Simulation summary

## N₂OSi₂ (space group #15)
r²SCAN+rVV10 results
magnetic moment per atom: 0.00 μB/atom